Task: estimate the SevenNet-l3i5 (machine-learned potential) result for Ag2CoRu (P-3m1).
Answer: C44 18.72 GPa and Poisson's ratio (Hill) 0.391

Q: What does EAM (force field) give for Fe2Co2Pd (I4/mmm)?
A: The C44 is 113.0 GPa, the Poisson's ratio (Hill) is 0.355, the longitudinal acoustic velocity (polycrystalline average) is 5.276 km s⁻¹, the aggregate shear-wave velocity V_S is 2.499 km s⁻¹ and the θ_D from the mean sound velocity is 365.8 K.

Q: What does r2SCAN give for CoF6Li2Mg (R3)?
A: The C44 is 43.69 GPa, the maximum site-projected spin moment is 2.691 μ_B, the Poisson's ratio (Hill) is 0.281, the longitudinal acoustic velocity (polycrystalline average) is 6.300 km s⁻¹, the aggregate shear-wave velocity V_S is 3.479 km s⁻¹ and the θ_D from the mean sound velocity is 534.3 K.

Task: estimate the SevenNet-l3i5 (machine-learned potential) result for NbCo2Al3 (P4/mmm).
Answer: C44 96.57 GPa, Poisson's ratio (Hill) 0.345, longitudinal acoustic velocity (polycrystalline average) 6.250 km s⁻¹, aggregate shear-wave velocity V_S 3.042 km s⁻¹ and θ_D from the mean sound velocity 431.4 K

Q: What does MACE-MPA-0 (machine-learned potential) give for Rh3W (I4/mmm)?
A: The C44 is 198.0 GPa, the Poisson's ratio (Hill) is 0.277, the longitudinal acoustic velocity (polycrystalline average) is 6.124 km s⁻¹, the aggregate shear-wave velocity V_S is 3.401 km s⁻¹ and the θ_D from the mean sound velocity is 461.8 K.

Q: What does HSE06 give for As2CdCs2K2 (R-3m)?
A: The C44 is 3.71 GPa, the Poisson's ratio (Hill) is 0.315, the longitudinal acoustic velocity (polycrystalline average) is 2.554 km s⁻¹, the aggregate shear-wave velocity V_S is 1.328 km s⁻¹ and the θ_D from the mean sound velocity is 125.3 K.

Task: estimate the EAM (force field) result for Co7Cu3 (P3m1).
Answer: C44 53.79 GPa and Poisson's ratio (Hill) 0.327

Task: estimate the PET-OMat-S (machine-learned potential) result for Ta2PtAl3 (P63/mmc).
Answer: C44 96.51 GPa, Poisson's ratio (Hill) 0.258, longitudinal acoustic velocity (polycrystalline average) 5.207 km s⁻¹, aggregate shear-wave velocity V_S 2.973 km s⁻¹ and θ_D from the mean sound velocity 393.8 K

Task: estimate the PET-MAD-S 1.6 (machine-learned potential) result for AlRu4Ta2Ti (P4/mmm).
Answer: C44 90.08 GPa, Poisson's ratio (Hill) 0.271, longitudinal acoustic velocity (polycrystalline average) 5.179 km s⁻¹, aggregate shear-wave velocity V_S 2.903 km s⁻¹ and θ_D from the mean sound velocity 390.3 K

Task: estimate the PET-MAD-S 1.6 (machine-learned potential) result for AlPd2Zr3 (P4/mmm) (remark: doubtful: it relaxed to a cell whose proportions differ from the given one's by over 8%).
Answer: C44 54.58 GPa, Poisson's ratio (Hill) 0.388, longitudinal acoustic velocity (polycrystalline average) 4.462 km s⁻¹, aggregate shear-wave velocity V_S 1.912 km s⁻¹ and θ_D from the mean sound velocity 242.7 K

Q: What does PET-OMat-S (machine-learned potential) give for FeMn4Ni4Pt (P4/m)?
A: The C44 is 94.47 GPa, the Poisson's ratio (Hill) is 0.395, the longitudinal acoustic velocity (polycrystalline average) is 4.783 km s⁻¹, the aggregate shear-wave velocity V_S is 1.989 km s⁻¹ and the θ_D from the mean sound velocity is 286.8 K.

Q: What does MACE-MPA-0 (machine-learned potential) give for Al6Au3Co (P3m1)?
A: The C44 is 47.24 GPa, the Poisson's ratio (Hill) is 0.341, the longitudinal acoustic velocity (polycrystalline average) is 4.676 km s⁻¹, the aggregate shear-wave velocity V_S is 2.298 km s⁻¹ and the θ_D from the mean sound velocity is 301.7 K.

Task: estimate the MACE-MPA-0 (machine-learned potential) result for Fe3Ni3Pd2Pt2 (P4mm).
Answer: C44 101.7 GPa and Poisson's ratio (Hill) 0.328

Q: What does PET-MAD-S 1.6 (machine-learned potential) give for Cu2MoTi5 (I4/mmm)?
A: The C44 is 75.92 GPa, the Poisson's ratio (Hill) is 0.345, the longitudinal acoustic velocity (polycrystalline average) is 5.373 km s⁻¹, the aggregate shear-wave velocity V_S is 2.613 km s⁻¹ and the θ_D from the mean sound velocity is 352.3 K.

Task: estimate the MACE-MPA-0 (machine-learned potential) result for CaN4Si2Zn (I-4).
Answer: C44 126.6 GPa, Poisson's ratio (Hill) 0.288, longitudinal acoustic velocity (polycrystalline average) 8.235 km s⁻¹, aggregate shear-wave velocity V_S 4.490 km s⁻¹ and θ_D from the mean sound velocity 661.3 K

Q: What does SevenNet-l3i5 (machine-learned potential) give for CuF3Tl (I4/mcm)?
A: The C44 is 18.92 GPa, the Poisson's ratio (Hill) is 0.316, the longitudinal acoustic velocity (polycrystalline average) is 2.782 km s⁻¹, the aggregate shear-wave velocity V_S is 1.443 km s⁻¹ and the θ_D from the mean sound velocity is 194.9 K.

Q: What does MACE-MPA-0 (machine-learned potential) give for AsNiO4 (I41md) (remark: doubtful: the cell is unstable against strain in DFT)?
A: The C44 is 83.34 GPa, the Poisson's ratio (Hill) is 0.318, the longitudinal acoustic velocity (polycrystalline average) is 6.801 km s⁻¹, the aggregate shear-wave velocity V_S is 3.513 km s⁻¹ and the θ_D from the mean sound velocity is 548.7 K.

Task: estimate the MACE-MPA-0 (machine-learned potential) result for CaRhSi (P4/nmm).
Answer: C44 38.50 GPa, Poisson's ratio (Hill) 0.272, longitudinal acoustic velocity (polycrystalline average) 5.258 km s⁻¹, aggregate shear-wave velocity V_S 2.943 km s⁻¹ and θ_D from the mean sound velocity 359.7 K

Q: What does MACE-MPA-0 (machine-learned potential) give for Ag3Au3O4 (R-3m)?
A: The C44 is 7.56 GPa, the ω_max(Γ) of the simulation cell is 487.3 cm-1, the excess enthalpy over a mechanical mixture of R-3m Ag3O2 and R-3m Au3O2 is -7.403 meV/atom, the Poisson's ratio (Hill) is 0.380, the longitudinal acoustic velocity (polycrystalline average) is 2.561 km s⁻¹ and the aggregate shear-wave velocity V_S is 1.127 km s⁻¹.

Q: What does SevenNet-l3i5 (machine-learned potential) give for AlHf2MgNi4 (P-3m1)?
A: The C44 is 42.58 GPa, the Poisson's ratio (Hill) is 0.373, the longitudinal acoustic velocity (polycrystalline average) is 4.861 km s⁻¹, the aggregate shear-wave velocity V_S is 2.186 km s⁻¹ and the θ_D from the mean sound velocity is 297.3 K.

Task: estimate the PET-OMat-S (machine-learned potential) result for NbPdSi (P-62m).
Answer: C44 116.1 GPa, Poisson's ratio (Hill) 0.324, longitudinal acoustic velocity (polycrystalline average) 5.908 km s⁻¹, aggregate shear-wave velocity V_S 3.017 km s⁻¹ and θ_D from the mean sound velocity 404.3 K

Q: What does MACE-MPA-0 (machine-learned potential) give for Ag3PO3 (R3c)?
A: The C44 is 8.52 GPa, the ω_max(Γ) of the simulation cell is 801.5 cm-1, the Poisson's ratio (Hill) is 0.404, the longitudinal acoustic velocity (polycrystalline average) is 3.680 km s⁻¹, the aggregate shear-wave velocity V_S is 1.475 km s⁻¹ and the θ_D from the mean sound velocity is 206.2 K.

Task: estimate the PBEsol result for Ba3O9SrTa2 (P-3m1).
Answer: C44 52.30 GPa, Poisson's ratio (Hill) 0.283, longitudinal acoustic velocity (polycrystalline average) 4.826 km s⁻¹, aggregate shear-wave velocity V_S 2.656 km s⁻¹ and θ_D from the mean sound velocity 354.1 K

Q: What does PET-OMAD-S (machine-learned potential) give for AlCNb (P4/nmm) (remark: doubtful: the cell is unstable against strain in DFT)?
A: The C44 is 64.25 GPa, the Poisson's ratio (Hill) is 0.275, the longitudinal acoustic velocity (polycrystalline average) is 6.847 km s⁻¹, the aggregate shear-wave velocity V_S is 3.814 km s⁻¹ and the θ_D from the mean sound velocity is 538.6 K.

Task: estimate the PET-OMat-S (machine-learned potential) result for Mo2Ta2W3 (R-3m).
Answer: C44 112.3 GPa, Poisson's ratio (Hill) 0.321, longitudinal acoustic velocity (polycrystalline average) 4.964 km s⁻¹, aggregate shear-wave velocity V_S 2.549 km s⁻¹ and θ_D from the mean sound velocity 333.6 K

Q: What does PET-OMat-S (machine-learned potential) give for Ge4Pd5Pt4 (I4/m)?
A: The C44 is 42.10 GPa, the Poisson's ratio (Hill) is 0.442, the longitudinal acoustic velocity (polycrystalline average) is 3.608 km s⁻¹, the aggregate shear-wave velocity V_S is 1.166 km s⁻¹ and the θ_D from the mean sound velocity is 157.9 K.

Q: What does MACE-MPA-0 (machine-learned potential) give for CdO3Pb (R-3)?
A: The C44 is 30.05 GPa, the Poisson's ratio (Hill) is 0.350, the longitudinal acoustic velocity (polycrystalline average) is 4.449 km s⁻¹, the aggregate shear-wave velocity V_S is 2.137 km s⁻¹ and the θ_D from the mean sound velocity is 293.1 K.

Q: What does PET-MAD-S 1.6 (machine-learned potential) give for AgAlY (P-62m)?
A: The C44 is 52.08 GPa, the Poisson's ratio (Hill) is 0.275, the longitudinal acoustic velocity (polycrystalline average) is 4.697 km s⁻¹, the aggregate shear-wave velocity V_S is 2.618 km s⁻¹ and the θ_D from the mean sound velocity is 312.6 K.

Task: estimate the MACE-MPA-0 (machine-learned potential) result for GaGeMn2 (I4mm).
Answer: C44 71.55 GPa, Poisson's ratio (Hill) 0.249, longitudinal acoustic velocity (polycrystalline average) 4.971 km s⁻¹, aggregate shear-wave velocity V_S 2.874 km s⁻¹ and θ_D from the mean sound velocity 397.1 K

Task: estimate the PET-OMAD-S (machine-learned potential) result for GaPdRu2Sc4 (R-3m).
Answer: C44 42.89 GPa, Poisson's ratio (Hill) 0.333, longitudinal acoustic velocity (polycrystalline average) 5.165 km s⁻¹, aggregate shear-wave velocity V_S 2.582 km s⁻¹ and θ_D from the mean sound velocity 337.2 K

Q: What does MACE-MPA-0 (machine-learned potential) give for Ag8Al (I4/mmm)?
A: The C44 is 40.51 GPa, the ω_max(Γ) of the simulation cell is 167.4 cm-1, the Poisson's ratio (Hill) is 0.364, the longitudinal acoustic velocity (polycrystalline average) is 3.513 km s⁻¹, the aggregate shear-wave velocity V_S is 1.626 km s⁻¹ and the θ_D from the mean sound velocity is 209.3 K.

Task: estimate the PET-OMat-S (machine-learned potential) result for CoPtNi3Al3 (P4mm).
Answer: C44 123.1 GPa, Poisson's ratio (Hill) 0.341, longitudinal acoustic velocity (polycrystalline average) 5.474 km s⁻¹, aggregate shear-wave velocity V_S 2.687 km s⁻¹ and θ_D from the mean sound velocity 390.4 K